Simulation summary

Within RPBE//rev-vdW-DF2, hfac* + CH₃CH₂OH* → Hhfac* + CH₃CH₂O* on Cu(111) (Hhfac: hexafluoroacetylacetone (enol), hfac: hexafluoroacetylacetonate) (remark: a lower minimum lies just before the saddle) is found to have an activation energy relative to the separately adsorbed reactants of 1.06 eV.
the reaction Co(iPr-amd)2* + H* → Co(iPr-amd)* + HiPr-amd* on Co/Si-terminated CoSi(100) (HiPr-amd: N,N'-diisopropylacetamidine, iPr-amd: N,N'-diisopropylacetamidinate) was studied in r²SCAN+rVV10//rev-vdW-DF2 (remark: the same calculation in rev-vdW-DF2 missed its lab check; the energy of spin polarization is rev-vdW-DF2's; close to its periodic image, so may depend on the cell's size; the barrier may be far too high, as the path may not begin at the reactant's lowest pose; the slab's lower magnetic state isn't used), where its activation energy relative to the separately adsorbed reactants equals 1.33 eV.
Within RPBE//rev-vdW-DF2, the reaction cyclo[C(C(C)(CH3))CHCHC(CH)CHCH]* + O* → cyclo[C(C(C)(CH3))CHCHC(C)CHCH]* + OH* on Ru(10-11) is found to have an activation energy relative to the separately adsorbed reactants of 1.31 eV.
Within rev-vdW-DF2, acac* + NH₃* → Hacac* + NH₂* on Mo(321) (Hacac: acetylacetone (enol), acac: acetylacetonate) (remark: this method missed its lab check) is found to have an activation energy relative to the separately adsorbed reactants of 0.89 eV.